Computed values

[PET-MAD-S 1.6 (machine-learned potential)] Li2NCl [P-6m2] (remark: without LO-TO splitting): highest zone-center phonon = 1467 cm⁻¹
[PBEsol] ordered SrAgSi0.5Ge0.5 [Pmm2]: density of states within about 0.2 eV of the Fermi level = 0.375 states/eV per atom
[GLLB-SC] YScGa4N6 [Cm]: electron effective mass = 0.38 electron masses
[PET-OMat-S (machine-learned potential)] IrCo [Pm], (010) plane strained biaxially by -1%: energy relative to the unstrained cell = 3.827 meV/atom, mean in-plane stress, positive in tension = -4.817 GPa